DFT results

LuCoNiO4 (R3m, no. 160); PBE; volumetric mass density 7.267 g/cc; average nearest-neighbor distance 1.962 angstrom; a-axis length 3.384 angstrom; c-axis lattice parameter 24.65 angstrom; average Ni-site bond length (5 nearest neighbors) 2.021 angstrom